DFT results

[r2SCAN meta-GGA] tetragonal HfZr₅Zn₄ (space group P4/mmm) (remark: metallic, and in good metals electrons carry most of the heat): B/G = 2.22, longitudinal wave velocity = 4.80 km/s, transverse speed of sound = 2.55 km/s, Debye sound velocity v_D = 2.85 km/s, T_D = 316 K, lower limit of lattice thermal conductivity = 0.76 W m-1 K-1
[r2SCAN meta-GGA] tetragonal MnPt₅Au₂ (space group I4/mmm) (remark: metallic, and in good metals electrons carry most of the heat): B/G = 3.53, longitudinal wave velocity = 3.94 km/s, transverse speed of sound = 1.78 km/s, Debye sound velocity v_D = 2.01 km/s, T_D = 239 K, lower limit of lattice thermal conductivity = 0.67 W m-1 K-1
[r2SCAN meta-GGA] hexagonal SrMgSn (space group P6̄2m) (remark: metallic, and in good metals electrons carry most of the heat): B/G = 1.23, longitudinal wave velocity = 4.37 km/s, transverse speed of sound = 2.73 km/s, Debye sound velocity v_D = 3.01 km/s, T_D = 289 K, lower limit of lattice thermal conductivity = 0.57 W m-1 K-1
[r2SCAN meta-GGA] MgZr2C (space group P63/mmc) (remark: metallic, and in good metals electrons carry most of the heat): B/G = 3.81, longitudinal wave velocity = 5.12 km/s, transverse speed of sound = 2.26 km/s, Debye sound velocity v_D = 2.55 km/s, T_D = 284 K, lower limit of lattice thermal conductivity = 0.75 W m-1 K-1
[r2SCAN+rVV10] trigonal SrZn₂Sb₂ (space group P3̄m1): B/G = 2.86, longitudinal wave velocity = 3.58 km/s, transverse speed of sound = 1.75 km/s, Debye sound velocity v_D = 1.96 km/s, T_D = 195 K, lower limit of lattice thermal conductivity = 0.44 W m-1 K-1
[r2SCAN meta-GGA] tetragonal ScPd₅Ag₂ (space group I4/mmm) (remark: metallic, and in good metals electrons carry most of the heat): B/G = 2.85, longitudinal wave velocity = 4.56 km/s, transverse speed of sound = 2.23 km/s, Debye sound velocity v_D = 2.50 km/s, T_D = 296 K, lower limit of lattice thermal conductivity = 0.79 W m-1 K-1
[r2SCAN meta-GGA] rhombohedral HfNb₂Au₆ (space group R3̄m) (remark: metallic, and in good metals electrons carry most of the heat): B/G = 2.95, longitudinal wave velocity = 3.98 km/s, transverse speed of sound = 1.92 km/s, Debye sound velocity v_D = 2.16 km/s, T_D = 247 K, lower limit of lattice thermal conductivity = 0.64 W m-1 K-1
[r2SCAN meta-GGA] hexagonal Zr₄C₃As (space group P6₃/mmc) (remark: metallic, and in good metals electrons carry most of the heat): B/G = 1.45, longitudinal wave velocity = 7.49 km/s, transverse speed of sound = 4.49 km/s, Debye sound velocity v_D = 4.96 km/s, T_D = 603 K, lower limit of lattice thermal conductivity = 1.5 W m-1 K-1
[r2SCAN meta-GGA] Ni3RhAs8 (space group P2/m) (remark: metallic, and in good metals electrons carry most of the heat): B/G = 1.83, longitudinal wave velocity = 5.53 km/s, transverse speed of sound = 3.11 km/s, Debye sound velocity v_D = 3.46 km/s, T_D = 404 K, lower limit of lattice thermal conductivity = 1.0 W m-1 K-1
[r2SCAN meta-GGA] Hf3Ni2Au3 (space group P-62m) (remark: metallic, and in good metals electrons carry most of the heat): B/G = 2.64, longitudinal wave velocity = 4.05 km/s, transverse speed of sound = 2.03 km/s, Debye sound velocity v_D = 2.28 km/s, T_D = 264 K, lower limit of lattice thermal conductivity = 0.68 W m-1 K-1
[r2SCAN meta-GGA] Sc4Zn3Sn (space group R-3m) (remark: metallic, and in good metals electrons carry most of the heat): B/G = 1.88, longitudinal wave velocity = 5.08 km/s, transverse speed of sound = 2.83 km/s, Debye sound velocity v_D = 3.16 km/s, T_D = 349 K, lower limit of lattice thermal conductivity = 0.83 W m-1 K-1
[r2SCAN+rVV10] trigonal Ca₂Ga₂O₂Se₃ (space group P3̄m1): B/G = 1.68, longitudinal wave velocity = 4.16 km/s, transverse speed of sound = 2.40 km/s, Debye sound velocity v_D = 2.66 km/s, T_D = 289 K, lower limit of lattice thermal conductivity = 0.66 W m-1 K-1